Calculated properties

A Zn atom (neighbours O at 1.90, 1.93 and 2.13 Å; nearest metal Ga at 2.75 Å; 1.7 Å from the defect) at an O vacancy (charge +1; the missing O was bonded to 1 In and 2 Zn; nearest metals Zn at 1.7 Å, In at 2.2 Å, Zn at 2.3 Å, Zn at 3.7 Å and In at 4.0 Å) in low-density a-InGaZnO<sub>4</sub> model with ρ = 5.24 g·cm⁻³ was studied in r²SCAN (remark: a learned potential made the glass; this form is never the stable one in HSE06), where its integrated s spin density within the atom's PAW sphere equals 0.034 electrons, its p spin population ρ<sub>p</sub> inside the atom's PAW sphere equals 0.040 electrons and its local d spin magnetization in the PAW sphere equals 0.007 electrons.